First-principles data

When LuO4W (space group P2/c, #13) is calculated with r2SCAN+U+rVV10, the magnetic moment per atom is 0.00 Bohr magnetons per atom.
We ran DFT (PBEsol) on beta-GaInO3 and found that its magnetic moment per atom is 0.00 Bohr magnetons per atom.
When O5TaV (space group Cmcm, #63) is calculated with r2SCAN meta-GGA, the magnetic moment per atom is 0.00 Bohr magnetons per atom.
We ran r2SCAN meta-GGA on AgCdF18Na3Y4 (space group P3, #143) and found that its magnetic moment per atom is 0.00 Bohr magnetons per atom.